Simulation summary

Within r2SCAN+rVV10, BiNi₃La₃ in Cmcm, orthorhombic is found to have a ΔHf of -0.5 eV atom⁻¹. Within HSE06+D3, SnHgS₃ in P2₁/m, monoclinic is found to have a ΔHf of -0.4 eV atom⁻¹. Al₈CoHo₂ in P4/mmm, tetragonal was studied in r2SCAN, where its ΔHf equals -0.5 eV atom⁻¹. Sr in Fm-3m was studied in r2SCAN+rVV10, where its ΔHf equals 0.0 eV atom⁻¹. Within r2SCAN, ScCuBaTe₃ in Cmcm, orthorhombic (no spin) is found to have a ΔHf of -1.4 eV atom⁻¹. Within r2SCAN, Zr₄NaS₈ in R3̄m, rhombohedral is found to have a ΔHf of -1.8 eV atom⁻¹. Ag16Ga8Al8OSe31 in P1 was studied in HSEsol, where its ΔHf equals -0.7 eV atom⁻¹. ZnCa₁₇Sr₉O₂₇ in R3m, rhombohedral was studied in r2SCAN, where its ΔHf equals -3.0 eV atom⁻¹.